Computed values

1. Zr$_2$BeSi (P2$_1$/m), (1 1 1) facet: r²SCAN work function 4.09 eV
2. SrPd$_2$Pt$_3$ (P6/mmm), (11$\bar{2}$1) facet: GGA-PBEsol work function 4.60 eV
3. ScTa$_3$C$_4$ (Cmmm), (2 0 1) facet: r²SCAN work function 3.47 eV
4. YZnSn (P6$_3$/mmc), (10$\bar{1}$4) facet: r²SCAN work function 4.16 eV
5. BaNi$_2$Al$_5$ (Immm), (0 1 0) facet, spin polarisation off: r²SCAN work function 3.46 eV
6. LaNi$_3$Ge$_2$ (P6$_3$/mmc), (10$\bar{1}$3) facet, spin polarisation off: r²SCAN work function 3.70 eV
7. Y$_2$OsC$_2$ (Pnma), (0 1 1) facet: r2SCAN+rVV10 work function 2.70 eV
8. Zr8N5 (C2/m), (021) surface: r²SCAN work function 3.34 eV
9. Ni$_6$ZnGa$_8$ (R$\bar{3}$), (10$\bar{1}$0) facet, spin polarisation off: r²SCAN work function 4.79 eV
10. Ce$_2$SnO$_2$ (I4/mmm), (1 0 3) facet: r²SCAN work function 2.76 eV
11. Hf$_4$BN$_2$ (Cmcm), (0 0 1) facet: GGA-PBEsol work function 3.70 eV
12. Na$_6$LiBa$_2$ (C2/m), (1 0 $\bar{1}$) facet: r2SCAN+rVV10 work function 2.60 eV
13. Hf3O (R-3c), (01-12) surface: r2SCAN+rVV10 work function 3.84 eV
14. FeAl$_6$ (Cmcm), (1 1 1) facet, spin polarisation off: r²SCAN work function 4.31 eV
15. Sm2Pd5Cu5 (Cmmm), (011) surface: r²SCAN work function 4.22 eV
16. Ir$_3$Si$_2$ (P$\bar{3}$m1), (01$\bar{1}$1) facet: DFT-LDA work function 5.02 eV
17. Fe$_5$Co (Cmmm), (0 4 1) facet: r²SCAN work function 4.06 eV
18. Zr$_2$Ru$_5$SiB$_2$ (P4/mbm), (3 1 1) facet: r²SCAN work function 4.35 eV
19. Sm$_2$Ru$_5$Ga$_9$ (I4/mmm), (1 0 3) facet: r²SCAN work function 4.09 eV
20. orthorhombic V$_2$C, (2 2 1) facet: DFT-LDA work function 3.53 eV
21. Pd$_5$Sn$_2$ (Ibam), (1 3 0) facet: r²SCAN work function 4.67 eV
22. face-centered cubic Au, (3 3 1) facet: r²SCAN work function 4.98 eV; vs experiment: Au (Fm-3m): work function 5.1 eV (approximate)
23. Pd$_5$GaP (P4/mmm), (1 1 3) facet: r²SCAN work function 4.74 eV
24. KBi$_2$ (Fd$\bar{3}$m), (3 3 1) facet: r2SCAN+rVV10 work function 3.14 eV